Computed values

Formula	System	Method	Remark	Result
amorphous Al<sub>2</sub>O<sub>3</sub> with 7.2 OH/nm²	reaction O-H* + MoO2Cl2 → O-MoO2Cl* + HCl at a full inhibitor layer of trichloro(propyl)silane (bound by Si(nPr)Cl3 + H* → SiC3H7Cl2* + HCl; 2.7 per nm²), less one molecule per cell,, supercell area of 1.11 nm²	ωB97M-V//r2SCAN+rVV10	not checked against measurements; one patch of a glass that a learned potential made; the slab has a lower form	reaction energy (from the separated reactants to the adsorbed products) -0.87 eV; reaction energy (from the separated reactants to the separated products) -0.40 eV
beta-Si<sub>3</sub>N<sub>4</sub>	C incorporated on the N sublattice, charge 0, spin 1/2, on the N site with 3 Si at a mean 1.73 Å, about C3h symmetry, nucleus: Si with 4 N at 1.73 Å, 4.32 Å from the atom with the most spin, mean of 6 alike	DD-PBE0 on HSE06 geometries	-	net spin on the atom (in its Voronoi cell) 0.001 electrons